| Crystal | Space group | Case | Method | Mean nearest-neighbour distance [Å] | Slab thickness between the outermost nuclei [Å] | min. internuclear distance [Å] |
|---|---|---|---|---|---|---|
| hexagonal Ni2HfSb(10-10) surface | #194 | 10.8 Å slab | DFT-r2SCAN | 2.483 | 9.273 | 2.333 |
| BaCO3 | Pnma | (001) surface, 8.9 Å film | DFT (LDA) | 1.557 | 7.253 | 1.277 |
| rhombohedral Zr3N2(0001) surface | #167 | 7.9 Å slab | DFT-PBE | 2.154 | 6.907 | 2.055 |
| hexagonal CuIr(11-20) surface | #187 | 4.0 Å slab | DFT-PBEsol | 2.469 | 2.458 | 2.429 |
| tetragonal HfTiCN(110) surface | #123 | 4.5 Å slab | DFT-PBE | 2.140 | 2.261 | 2.071 |
| orthorhombic barium disulfide(001) surface | #63 | 15.0 Å slab | DFT-PBEsol | 2.458 | 11.98 | 2.126 |
| trigonal SnPb2S2Se(11-20) surface | #156 | 4.3 Å slab | DFT-PBE | 2.702 | 2.147 | 2.616 |
| cubic copper(110) surface | #225 | 11.3 Å slab | DFT-PBEsol | 2.468 | 9.883 | 2.443 |